First-principles data

Calculations on a surface Ru atom (bonded to 9 Ru, and to O of the adsorbate; 1.2 Å below the adsorbate-free surface's top heavy atom) beside intact adsorbed MeCHO on Ru(0001)-(2×2) with 0.25 ML of O in hcp sites (coverage 0.99 per nm²) with r2SCAN ΔSCF on r2SCAN+rVV10 geometries yield a core-level Ru 3d5/2 binding energy (from the Fermi level, calibrated to one measured line) of 279.75 eV, a core-level Ru 3d5/2 binding-energy shift (relative to the substrate's own line) of -0.25 eV, an initial-state part of the Ru 3d5/2 shift (relative to the substrate's own line) of -0.22 eV and a final-state (screening) part of the Ru 3d5/2 shift (relative to the substrate's own line) of -0.03 eV.